Relaxed structures from a DFT study of Be on Ga's site at the Ga core of the perfect 60° dislocation in GaAs (F-43m)

They can include metastable forms and reference structures, such as a clean host or a free molecule. Learned potentials proposed many of the starting structures, and made any amorphous part.

The defect in the dipole's cell (As288BeGa287, charge -1), relaxed in r2SCAN:
576
Lattice="18.9511 -19.7375 -0.8986 22.6495 19.7375 0.508 0 0 16.0337" pbc="T T T"
As 24.845 -0.425 -0.221
As 23.019 -3.705 0.012
Ga 18.338 -2.88 -0.002
Ga 25.326 -2.863 0.017
Ga 23.182 -6.169 0.141
As 16.102 -3.754 0.086
As 20.641 -16.862 0.211
Ga 23.021 -16.027 0.207
As 23.188 -13.559 0.237
As 25.608 -10.272 0.231
Ga 20.926 -9.453 0.223
As 20.875 -6.992 0.163
As 27.961 -6.913 0.206
Ga 16.267 -6.196 0.224
As 30.34 -3.42 0.195
Ga 16.103 -16.044 0.273
As 16.271 -13.587 0.329
Ga 25.552 -12.763 0.252
Ga 18.573 -12.745 0.268
As 18.622 -10.288 0.268
Ga 27.954 -9.431 0.27
Ga 30.302 -5.97 0.273
Ga 14.067 -9.485 0.388
As 14.012 -7.061 0.391
Ga 11.645 -3.017 0.418
As 11.138 -0.642 0.39
As 11.784 -10.295 0.512
Ga 32.883 -2.661 0.515
Ga 9.475 -6.372 0.622
As 7.163 -7.054 0.726
As 9.472 -3.988 0.746
As 40.42 -0.436 0.665
Ga 35.831 0.442 0.715
As 36.444 2.862 0.85
Ga 5.169 -2.859 0.877
As 33.394 -0.236 0.858
Ga 1.19 0.44 1.048
Ga 32.137 3.933 1.035
Ga 34.44 7.033 0.965
As 5.707 -0.441 1.075
Ga 8.134 0.33 1.07
As 8.821 2.744 1.139
As 29.927 3.015 1.137
As 32.134 6.33 1.066
As 11.316 6.006 1.25
Ga 27.571 7.068 1.243
Ga 29.818 10.274 1.165
Ga 11.357 3.453 1.265
Ga 13.652 6.93 1.326
As 13.658 9.452 1.275
As 27.525 9.49 1.258
Ga 16.003 10.281 1.349
Ga 25.333 13.587 1.341
Ga 25.458 3.736 1.413
As 18.407 6.155 1.407
As 25.319 6.184 1.353
Ga 20.715 6.983 1.403
As 20.671 9.445 1.377
Ga 22.976 10.28 1.351
As 23.028 12.737 1.381
As 16.064 12.769 1.356
Ga 18.425 13.564 1.397
As 25.502 16.039 1.421
As 14.447 -0.543 1.545
As 16.254 2.837 1.462
As 23.217 2.86 1.504
Ga 18.558 3.688 1.491
As 18.619 16.026 1.459
Ga 20.992 16.865 1.466
As 21.369 -0.439 1.75
Ga 16.677 0.387 1.667
Ga 23.628 0.419 1.734
As 28.368 -0.311 1.782
As 19.521 -3.717 2.024
Ga 21.797 -2.881 1.986
As 26.608 -3.648 2.061
Ga 14.933 -2.929 2.073
Ga 28.944 -2.733 2.118
Ga 19.527 -16.027 2.223
Ga 22.036 -12.735 2.241
As 22.093 -10.269 2.229
Ga 24.423 -9.45 2.224
As 17.42 -7.016 2.228
As 24.391 -6.974 2.161
Ga 19.698 -6.172 2.159
Ga 26.718 -6.126 2.185
Ga 30.476 0.842 2.229
As 17.193 -16.886 2.26
As 19.707 -13.567 2.263
Ga 15.17 -12.741 2.347
As 29.12 -10.312 2.293
Ga 17.479 -9.464 2.277
As 31.478 -6.874 2.306
As 15.196 -10.303 2.376
Ga 12.87 -6.266 2.413
As 12.75 -3.852 2.401
Ga 10.639 -9.526 2.539
Ga 33.856 -6.1 2.454
As 34.015 -3.619 2.506
As 10.614 -7.126 2.599
Ga 36.448 -2.85 2.569
As 36.954 -0.422 2.686
Ga 39.333 0.417 2.675
Ga 6.075 -6.211 2.754
Ga 8.461 -3.096 2.793
Be 32.669 0.771 2.811
As 6.159 -3.778 2.856
Ga 35.403 3.769 2.867
As 35.532 6.195 2.946
As 2.266 -0.415 3.047
As 33.155 2.95 2.968
As 9.049 -0.728 3.098
Ga 4.645 0.435 3.077
As 5.202 2.863 3.108
Ga 7.651 3.621 3.138
Ga 28.791 3.868 3.13
Ga 31 7.103 3.086
As 30.966 9.507 3.146
As 7.76 6.114 3.162
As 28.726 6.285 3.219
Ga 10.139 6.896 3.233
As 12.668 2.707 3.308
As 24.115 9.454 3.348
Ga 12.488 10.333 3.258
Ga 26.398 10.302 3.278
As 26.427 12.739 3.328
Ga 13.144 0.234 3.426
As 26.611 2.908 3.419
Ga 14.989 3.639 3.423
As 14.879 6.126 3.354
As 21.886 6.159 3.412
Ga 17.208 6.971 3.398
Ga 24.167 7.004 3.36
As 17.18 9.449 3.362
Ga 19.51 10.267 3.381
As 19.572 12.733 3.399
Ga 21.901 13.566 3.395
Ga 24.43 16.888 3.44
As 19.769 2.859 3.521
Ga 22.046 3.702 3.492
As 22.096 16.023 3.461
As 17.901 -0.445 3.719
Ga 20.163 0.411 3.712
Ga 27.07 0.486 3.7
As 24.838 -0.43 3.776
As 23.018 -3.707 4.02
Ga 18.338 -2.88 4.007
Ga 25.324 -2.866 4.02
Ga 23.181 -6.17 4.149
As 16.102 -3.754 4.095
As 20.641 -16.861 4.219
Ga 23.021 -16.027 4.216
As 23.189 -13.559 4.245
As 25.608 -10.271 4.238
Ga 20.926 -9.453 4.231
As 20.875 -6.992 4.171
As 27.963 -6.911 4.212
Ga 16.267 -6.196 4.232
As 30.348 -3.414 4.186
Ga 16.104 -16.043 4.275
As 16.272 -13.587 4.336
Ga 25.553 -12.763 4.26
Ga 18.574 -12.745 4.275
As 18.622 -10.288 4.276
Ga 27.955 -9.43 4.277
Ga 30.304 -5.964 4.276
Ga 14.067 -9.484 4.394
As 14.012 -7.06 4.399
Ga 11.645 -3.018 4.426
As 11.138 -0.642 4.398
As 11.784 -10.293 4.52
Ga 32.901 -2.656 4.493
Ga 9.475 -6.372 4.63
As 33.451 -0.23 4.627
As 7.163 -7.054 4.734
As 40.419 -0.434 4.67
Ga 35.861 0.432 4.699
As 9.471 -3.988 4.754
As 36.449 2.859 4.839
Ga 5.169 -2.859 4.886
Ga 32.16 3.933 4.968
Ga 34.44 7.036 4.966
As 5.707 -0.441 5.083
Ga 8.133 0.33 5.079
Ga 1.19 0.44 5.057
As 8.821 2.744 5.147
As 29.906 3.114 5.149
As 32.135 6.33 5.06
Ga 27.573 7.061 5.238
Ga 29.817 10.274 5.171
Ga 11.357 3.453 5.273
As 11.316 6.006 5.258
Ga 13.652 6.93 5.334
As 13.658 9.453 5.282
As 27.526 9.485 5.262
Ga 25.333 13.587 5.349
Ga 25.458 3.736 5.413
As 18.407 6.155 5.416
As 25.319 6.183 5.359
Ga 20.715 6.983 5.411
As 20.671 9.445 5.385
Ga 16.003 10.282 5.357
Ga 22.976 10.28 5.359
As 23.028 12.737 5.389
As 16.063 12.77 5.361
Ga 18.425 13.565 5.406
As 25.502 16.039 5.429
As 16.254 2.837 5.47
As 23.218 2.86 5.511
Ga 18.558 3.688 5.499
As 18.62 16.027 5.467
Ga 20.992 16.865 5.475
As 14.447 -0.543 5.554
Ga 16.677 0.387 5.675
Ga 23.631 0.42 5.736
As 21.371 -0.438 5.757
As 28.28 -0.355 5.776
As 19.522 -3.715 6.033
Ga 21.798 -2.88 5.994
Ga 30.292 0.897 6.036
As 26.608 -3.653 6.068
Ga 14.933 -2.929 6.081
Ga 28.956 -2.762 6.117
Ga 19.529 -16.026 6.231
Ga 22.037 -12.735 6.249
As 22.093 -10.269 6.237
Ga 24.423 -9.451 6.232
As 17.422 -7.014 6.237
As 24.39 -6.975 6.169
Ga 19.699 -6.171 6.167
Ga 26.718 -6.131 6.192
As 17.194 -16.884 6.265
As 19.708 -13.566 6.271
As 29.12 -10.312 6.301
Ga 17.482 -9.461 6.285
As 31.478 -6.874 6.311
Ga 15.177 -12.733 6.353
As 15.199 -10.297 6.384
Ga 12.871 -6.266 6.421
As 12.751 -3.852 6.409
Ga 10.64 -9.525 6.547
Ga 33.854 -6.098 6.457
As 34.014 -3.613 6.501
As 10.614 -7.125 6.607
Ga 36.449 -2.852 6.578
As 36.96 -0.424 6.686
Ga 39.339 0.419 6.684
Ga 32.598 0.716 6.743
Ga 6.075 -6.211 6.762
Ga 8.461 -3.096 6.801
As 6.159 -3.778 6.864
Ga 35.457 3.781 6.863
As 33.167 3.081 6.976
As 35.538 6.207 6.95
As 9.049 -0.728 7.106
As 2.267 -0.415 7.055
Ga 4.645 0.435 7.086
As 5.202 2.863 7.116
Ga 7.651 3.621 7.146
Ga 31.004 7.1 7.085
Ga 28.769 3.901 7.166
As 7.76 6.114 7.17
As 28.721 6.308 7.233
Ga 10.139 6.896 7.241
As 30.968 9.505 7.15
As 12.668 2.707 7.316
Ga 12.489 10.332 7.265
Ga 26.398 10.3 7.283
As 26.427 12.737 7.335
Ga 13.144 0.234 7.435
As 26.603 2.913 7.43
Ga 14.989 3.639 7.431
As 14.879 6.127 7.362
As 21.886 6.16 7.42
Ga 17.208 6.971 7.406
Ga 24.168 7.003 7.367
As 17.18 9.449 7.37
As 24.116 9.453 7.355
Ga 19.511 10.267 7.389
As 19.572 12.732 7.407
Ga 21.901 13.565 7.404
Ga 24.431 16.888 7.449
As 19.769 2.86 7.529
Ga 22.046 3.702 7.5
As 22.096 16.023 7.469
As 17.902 -0.444 7.727
Ga 20.164 0.412 7.72
Ga 27.055 0.497 7.727
As 24.831 -0.431 7.788
As 23.019 -3.706 8.028
Ga 18.338 -2.879 8.015
Ga 25.327 -2.868 8.028
As 16.102 -3.753 8.103
As 20.642 -16.861 8.227
Ga 23.021 -16.027 8.224
As 25.608 -10.273 8.247
Ga 20.927 -9.453 8.239
As 20.875 -6.991 8.18
As 27.96 -6.915 8.221
Ga 16.268 -6.195 8.241
Ga 23.182 -6.17 8.157
As 30.341 -3.428 8.201
Ga 16.118 -16.039 8.284
As 16.274 -13.583 8.344
As 23.189 -13.559 8.253
Ga 25.553 -12.764 8.268
Ga 18.577 -12.743 8.283
As 18.623 -10.286 8.284
Ga 27.954 -9.433 8.286
Ga 30.303 -5.98 8.286
Ga 14.069 -9.482 8.403
As 14.013 -7.059 8.408
Ga 11.645 -3.017 8.435
As 11.138 -0.642 8.408
As 11.786 -10.291 8.528
Ga 32.886 -2.727 8.507
Ga 9.476 -6.372 8.639
As 7.164 -7.055 8.741
As 40.42 -0.434 8.68
As 33.498 -0.308 8.739
Ga 35.909 0.442 8.708
As 9.472 -3.988 8.763
Ga 5.169 -2.859 8.895
As 36.457 2.868 8.852
Ga 32.143 3.963 9.013
Ga 34.445 7.039 8.975
As 5.706 -0.442 9.092
Ga 8.133 0.329 9.088
Ga 1.191 0.44 9.066
As 32.133 6.354 9.074
As 8.821 2.744 9.156
As 29.903 3.114 9.16
Ga 29.819 10.273 9.177
Ga 11.357 3.453 9.282
As 11.315 6.006 9.266
Ga 13.652 6.93 9.342
Ga 27.567 7.073 9.255
As 13.657 9.452 9.29
As 27.525 9.493 9.273
Ga 25.453 3.738 9.429
As 18.407 6.155 9.425
As 25.318 6.185 9.369
Ga 20.715 6.983 9.42
As 20.671 9.445 9.394
Ga 16.002 10.282 9.364
Ga 22.977 10.28 9.368
As 23.028 12.737 9.398
As 16.062 12.771 9.367
Ga 18.424 13.563 9.414
Ga 25.333 13.585 9.357
As 25.502 16.039 9.438
As 16.255 2.837 9.479
As 23.215 2.86 9.521
Ga 18.559 3.689 9.509
As 18.621 16.025 9.475
Ga 20.994 16.865 9.484
As 14.448 -0.542 9.562
Ga 16.678 0.388 9.684
Ga 23.627 0.421 9.75
As 21.368 -0.439 9.767
As 28.277 -0.355 9.791
As 19.522 -3.715 10.041
Ga 21.799 -2.88 10.003
As 26.608 -3.653 10.079
Ga 14.934 -2.929 10.09
Ga 28.956 -2.766 10.136
Ga 30.274 0.907 10.078
Ga 19.532 -16.025 10.24
As 22.093 -10.268 10.246
Ga 24.423 -9.451 10.241
As 17.422 -7.014 10.245
As 24.391 -6.975 10.178
Ga 19.7 -6.171 10.176
Ga 26.719 -6.132 10.202
As 17.197 -16.884 10.276
As 19.708 -13.565 10.28
Ga 22.038 -12.735 10.258
As 29.119 -10.314 10.31
Ga 17.483 -9.461 10.294
As 31.477 -6.88 10.324
Ga 15.18 -12.732 10.363
As 15.2 -10.296 10.392
Ga 12.871 -6.265 10.43
As 12.751 -3.851 10.418
Ga 33.856 -6.113 10.471
As 34.015 -3.63 10.523
Ga 10.641 -9.524 10.556
As 10.615 -7.124 10.615
Ga 36.451 -2.859 10.587
As 36.965 -0.429 10.705
Ga 39.345 0.42 10.695
Ga 6.077 -6.213 10.771
Ga 8.461 -3.096 10.81
Ga 32.574 0.73 10.799
As 6.159 -3.78 10.873
Ga 35.463 3.786 10.879
As 33.171 3.087 10.992
As 35.539 6.21 10.96
As 9.049 -0.728 11.114
As 2.263 -0.415 11.066
Ga 4.643 0.434 11.095
As 5.201 2.863 11.125
Ga 31 7.111 11.104
Ga 7.65 3.621 11.155
Ga 28.768 3.903 11.186
As 7.759 6.113 11.179
As 28.72 6.311 11.243
Ga 10.139 6.894 11.25
As 30.967 9.514 11.162
As 12.668 2.707 11.324
Ga 12.488 10.328 11.275
Ga 26.398 10.302 11.296
As 26.427 12.738 11.345
Ga 13.144 0.234 11.443
As 26.602 2.913 11.442
Ga 14.989 3.64 11.439
As 14.879 6.127 11.371
As 21.886 6.159 11.43
Ga 17.208 6.973 11.415
Ga 24.168 7.003 11.379
As 17.179 9.452 11.379
As 24.116 9.453 11.365
Ga 19.51 10.267 11.398
As 19.571 12.733 11.417
Ga 21.901 13.566 11.412
As 19.77 2.859 11.538
Ga 22.047 3.702 11.512
As 22.095 16.024 11.479
Ga 24.43 16.888 11.458
As 17.903 -0.444 11.737
Ga 20.165 0.412 11.732
Ga 27.054 0.496 11.75
As 24.829 -0.431 11.799
As 23.019 -3.706 12.037
Ga 18.338 -2.879 12.024
Ga 25.327 -2.867 12.041
As 16.102 -3.753 12.112
As 20.64 -16.861 12.238
Ga 23.02 -16.027 12.233
Ga 20.927 -9.452 12.248
As 20.875 -6.991 12.188
As 27.96 -6.915 12.232
Ga 16.268 -6.195 12.249
Ga 23.182 -6.17 12.166
As 30.34 -3.428 12.215
Ga 16.118 -16.04 12.295
As 23.188 -13.559 12.262
Ga 25.552 -12.764 12.277
Ga 18.577 -12.743 12.292
As 18.623 -10.286 12.293
As 25.607 -10.273 12.256
Ga 27.954 -9.434 12.295
Ga 30.303 -5.981 12.298
As 16.274 -13.583 12.354
Ga 14.069 -9.482 12.412
As 14.013 -7.059 12.416
Ga 11.645 -3.017 12.444
As 11.138 -0.642 12.415
As 11.786 -10.291 12.537
Ga 32.884 -2.728 12.525
Ga 9.476 -6.372 12.648
As 40.412 -0.434 12.697
Ga 35.906 0.443 12.724
As 7.164 -7.055 12.752
As 9.472 -3.988 12.771
As 33.496 -0.309 12.773
Ga 5.17 -2.86 12.902
As 36.458 2.867 12.865
Ga 32.14 3.964 13.033
Ga 34.444 7.039 12.988
As 5.707 -0.442 13.1
Ga 8.134 0.329 13.096
Ga 1.186 0.44 13.077
As 32.132 6.355 13.086
As 8.821 2.744 13.164
As 29.903 3.113 13.173
Ga 29.819 10.273 13.192
Ga 11.357 3.453 13.29
As 11.316 6.006 13.275
Ga 27.57 7.067 13.271
As 13.658 9.452 13.301
As 27.526 9.49 13.284
Ga 25.459 3.737 13.448
As 18.407 6.155 13.432
As 25.319 6.184 13.38
Ga 13.652 6.929 13.352
Ga 20.715 6.983 13.429
As 20.671 9.444 13.402
Ga 16.002 10.283 13.376
Ga 22.977 10.28 13.376
As 23.029 12.737 13.406
As 16.061 12.772 13.385
Ga 18.423 13.564 13.424
Ga 25.333 13.586 13.366
As 25.503 16.039 13.446
As 16.254 2.837 13.487
As 23.218 2.86 13.532
Ga 18.558 3.688 13.517
As 18.617 16.027 13.489
Ga 20.991 16.866 13.494
As 14.447 -0.543 13.57
Ga 16.677 0.387 13.692
As 21.373 -0.438 13.778
As 28.281 -0.351 13.807
Ga 23.634 0.421 13.766
As 19.522 -3.715 14.05
Ga 21.798 -2.88 14.012
As 26.609 -3.651 14.089
Ga 14.933 -2.929 14.098
Ga 30.281 0.908 14.102
As 24.39 -6.975 14.186
Ga 19.699 -6.17 14.185
Ga 26.718 -6.129 14.212
Ga 28.957 -2.761 14.154
As 17.191 -16.885 14.289
Ga 19.527 -16.026 14.25
As 19.707 -13.566 14.289
Ga 22.036 -12.735 14.267
As 22.093 -10.269 14.255
As 29.119 -10.313 14.319
Ga 17.482 -9.461 14.302
Ga 24.423 -9.451 14.25
As 17.422 -7.014 14.254
As 31.476 -6.876 14.335
Ga 15.178 -12.733 14.373
As 15.199 -10.297 14.401
Ga 12.871 -6.266 14.439
As 12.751 -3.852 14.426
Ga 33.852 -6.099 14.487
Ga 10.64 -9.525 14.566
As 10.615 -7.125 14.624
As 34.005 -3.612 14.55
Ga 36.442 -2.851 14.599
As 36.937 -0.421 14.735
Ga 39.326 0.42 14.713
Ga 6.076 -6.211 14.78
Ga 8.461 -3.096 14.818
Ga 32.574 0.729 14.842
As 6.159 -3.779 14.881
Ga 35.459 3.782 14.894
As 33.169 3.089 15.007
As 35.539 6.207 14.971
As 9.049 -0.728 15.123
As 2.267 -0.416 15.073
Ga 4.646 0.434 15.102
As 5.202 2.863 15.133
Ga 31.003 7.101 15.123
Ga 7.651 3.621 15.163
Ga 28.79 3.89 15.222
As 7.76 6.114 15.187
As 30.968 9.506 15.174
As 12.668 2.707 15.333
As 28.723 6.301 15.257
Ga 10.139 6.895 15.258
Ga 12.488 10.33 15.284
Ga 26.398 10.302 15.304
Ga 14.989 3.639 15.448
As 14.879 6.126 15.38
As 21.886 6.159 15.438
Ga 17.208 6.971 15.423
Ga 24.167 7.004 15.388
As 17.18 9.449 15.387
As 24.115 9.454 15.373
Ga 19.511 10.267 15.406
As 19.572 12.732 15.424
As 26.427 12.739 15.353
Ga 21.902 13.565 15.42
Ga 13.144 0.234 15.451
As 19.769 2.859 15.546
As 26.614 2.909 15.453
Ga 22.046 3.702 15.52
As 22.096 16.023 15.486
Ga 24.431 16.888 15.466
As 17.901 -0.445 15.744
Ga 20.163 0.411 15.739
Ga 27.081 0.492 15.786
